{"formula": "TiNiSi-type MnCoGe", "case": "(010) facet, film thickness 3.7 Å", "xc": "PBEsol", "net magnetization [μB/atom]": 1.54}
{"formula": "MoGe11N16", "sg": "No. 10", "xc": "PBEsol", "remark": "doubtful: the moment doesn't fit the electron count, so bands are partly filled on this k-mesh", "theoretical width of the largest electronic gap close to E_F [eV]": 0.452, "theoretical E_LUMO − E_HOMO [eV]": 0.000}
{"formula": "NbCr2Se6", "sg": "No. 12", "xc": "rev-vdW-DF2", "heat of formation [eV atom⁻¹]": -0.59}
{"formula": "Mg2Fe3P", "sg": "R-3m", "case": "neutral Fe vacancy, 24-atom cell", "xc": "PBEsol", "remark": "not the ground state", "density of states N(E) averaged over approximately E_F ± 0.4 eV [states/eV per atom]": 0.782, "spin polarization near the Fermi level [%]": -34.06, "net μ_spin per cell [μ_B]": 17.07, "largest atomic spin magnetic moment [μ_B]": 1.731}
{"formula": "La3In2Ga2", "sg": "No. 12", "case": "(010) facet, film thickness 10.4 Å", "xc": "r2SCAN", "work function Φ [eV]": 3.03}
{"formula": "Co2Ni3Cu2", "sg": "No. 107", "case": "neutral Ni-on-Cu antisite (Ni_Cu) (next to 8 Cu and 4 Ni), 35-atom cell, chemical potentials of the pure elements", "xc": "BEEF-vdW", "remark": "doubtful: it includes the strain energy of another functional's geometry", "ΔE_f [eV]": -0.02}
{"formula": "Ba2BiTaO6", "sg": "No. 148", "case": "neutral interstitial O (O_i), 40-atom cell, chemical potentials of the pure elements", "xc": "MACE-MPA-0 (machine-learned potential)", "ΔE_f [eV]": 0.68}
{"formula": "NaTlO2", "sg": "No. 141", "xc": "HSE06", "theoretical band gap E_g [eV]": 1.86}
{"formula": "TaAuAg", "sg": "No. 129", "case": "(110) facet, film thickness 8.1 Å", "xc": "HSE06", "work function Φ [eV]": 4.34}
{"formula": "LaPdSn2", "sg": "Cmcm", "case": "(001) surface, 6.9 Å film", "xc": "HSE06", "work function Φ [eV]": 4.01}
{"formula": "L12 MnNi3", "case": "substitutional Ir on the Ni site (Ir_Ni), 1 out of 24", "xc": "PBEsol+DMFT", "largest lasting magnetic moment of any d shell in the paramagnetic regime [μ_B]": 3.446, "highest instantaneous on-site magnetic moment of the d electrons [μ_B]": 3.627}
{"formula": "CsK2ScP2O8", "sg": "P-3m1", "case": "Ca substituting for K, 1 in 4", "xc": "DD-r2SCANH", "remark": "doubtful: the k-mesh, or the interpolation on it, may be too coarse", "theoretical E_LUMO − E_HOMO [eV]": 0.633}
{"formula": "ScGeO", "sg": "No. 129", "xc": "HSE06", "remark": "doubtful: it includes the strain energy of another functional's geometry", "heat of formation [eV atom⁻¹]": -2.19}
{"formula": "Pt2Al", "case": "(100)-cut slab, thickness of about 11 Å, with substitution of the outermost Pt by Pd", "xc": "PBEsol", "work function Φ [eV]": 4.46}
{"formula": "Nb5Te", "sg": "No. 65", "case": "neutral Te vacancy (V_Te), supercell of 24 atoms", "xc": "MN15-L", "density of states N(E) averaged over approximately E_F ± 0.4 eV [states/eV per atom]": 0.922}
{"formula": "WSSe", "sg": "No. 187", "xc": "PET-MAD-S 1.6+D3(BJ) (machine-learned potential)", "average volume per atom [Å³/atom]": 19.3}